Computed values

| Crystal | Symmetry | System | Theory | Remark | Total magnetic moment per atom [Bohr magnetons per atom] |
|---|---|---|---|---|---|
| sodium lithium manganese oxide NaLiMn2O4 | P2 | - | PBE+U | - | 0.00 |
| manganese platinum telluride Mn3PtTe4 | C2/m | spins ferromagnetic | r2SCAN+rVV10 | - | 1.45 |
| Ti4Fe6CoGe6 | Im-3m | - | GGA-PBE | - | 0.30 |
| Sr2RhO4 | I4/mmm | - | LAK | - | 0.15 |
| zirconium titanium chromium nitride ZrTiCr2N4 | P2/m | - | WC | - | 0.51 |
| Cu2MnSnO4 | Pmn21 | - | r²SCAN | - | 0.62 |
| Co-Ni-Cu compound Co2NiCu | Imm2 | +1.2% shear strain between [100] and [010] | r²SCAN | - | 1.06 |
| cerium telluride CeTe3 | - | ultrathin sheet, -2% biaxial strain in its plane | DFT-LDA | doubtful | 0.18 |